Calculated properties

OH-terminated α-cristobalite SiO2(101) with 4.9 single Si-OH groups per nm², band of the scissor of CH2 bonded to two C (mixed with the bend of CH bonded to two C and Ir; C-C stretch of CH bonded to two C and Ir; 3 modes per cell) at the reacting site after the step O-H* + Ir(MeCp)(chd) → O-Ir(chd)* + MeCpH (chd = 1,3-cyclohexadiene), cell area 1.6 nm² / rev-vdW-DF2 (remark: such values missed their lab check in r2SCAN+rVV10; the product may have lower forms) / intensity-weighted average harmonic wavenumber: 1424 cm^-1
β-Si3N4(0001) with NH2 and NH coverages of 6.0 and 6.0 nm⁻², band of the wag of NH2 bonded to Hf (mixed with the torsion of NH2 bonded to Hf; the higher in wavenumber of 2 such; one mode per cell) at the reacting site after the step N-Hf(NH2)(NMe2)2* + NH3 → N-Hf(NH2)2(NMe2)* + HNMe2 (earlier: Hf(NMe2)4 binds at N-H and loses NMe2 as HNMe2, then NH3 replaces the grafted group's NMe2 with NH2, releasing HNMe2), cell area 1.5 nm² / r²SCAN+rVV10 (remark: such values missed their lab check in r2SCAN+rVV10; the product may have lower forms) / vibrational frequency in the harmonic approximation: 414 cm^-1 / harmonic frequency of the deuterated isotopologue (D replacing H): 330 cm^-1
tetragonal SrTiO3 (I4/mcm), vacancy of Sr next to interstitial H, charge -1, Cs symmetry, local vibrational mode: the 2nd highest of 2, a bend or wag of H across its bond to O / HSE06 at r²SCAN's lattice (remark: the perfect host has unstable modes in r2SCAN) / vibrational frequency in the harmonic approximation: 924 cm^-1
bare Mo(110) surface, band of the skeletal bend at CH bonded to two C and three Mo (mixed with the symmetric Mo-C stretch of CH bonded to two C and three Mo; the 4th highest in wavenumber of 5 such; one mode per cell) at the reacting site after the step Pt(MeCp)Me3 → Pt(MeCp)Me2* + Me*, cell area 1.1 nm² / rev-vdW-DF2 (remark: such values missed their lab check in r2SCAN+rVV10; other bonds also changed, which the equation doesn't show; the product may have lower forms) / vibrational frequency in the harmonic approximation: 360 cm^-1
clean (100) face of silicon with p(2×2)-ordered buckled dimers, gain peak (mostly the C-H stretch of CH bonded to two C and Hf) in the infrared difference spectrum (after less before, reacting groups only, field normal to the surface, 20 cm-1 line width) of the step HfCp(NMe2)3 → Hf(C5H5)(NMe2)2* + NMe2*, cell area 1.2 nm² / r²SCAN+rVV10 (remark: the product may have lower forms) / vibrational frequency in the harmonic approximation: 3148 cm^-1
wurtzite GaN (P63mc), S on N's site, charge +1, C3v symmetry, local vibrational mode: the 2nd highest of 2, 2-fold degenerate, in a phonon gap / PBEsol at r²SCAN's lattice (remark: its lab check passed, but had no case like this) / vibrational frequency in the harmonic approximation: 392 cm^-1
θ-TaN(0001), with a full layer of NH in the places of the next N, band of the bend of NH bonded to three Ta (mixed with the symmetric Ta-N stretch of NH bonded to three Ta; the 2nd highest in wavenumber of 3 such; 10 modes per cell), 0.9 nm² cell / DFT (PBEsol) (remark: such values missed their lab check in r2SCAN+rVV10; an idealized termination) / intensity-weighted average harmonic wavenumber: 708 cm^-1
bare Ir(111) surface, band of the C-H stretch of CH bonded to two C, Ir and Ru (one mode per cell) at the reacting site after the step Ru(EtCp)2 → C14H17Ru* + H* (Ru(EtCp)2 dissociates at a C-H bond of an ethyl's CH3), cell area 1.0 nm² / r²SCAN+rVV10 (remark: such values missed their lab check in r2SCAN+rVV10; the product may have lower forms) / vibrational frequency in the harmonic approximation: 2562 cm^-1 / anharmonic vibrational frequency in the Morse approximation: 2384 cm^-1 / harmonic frequency of the deuterated isotopologue (D replacing H): 1889 cm^-1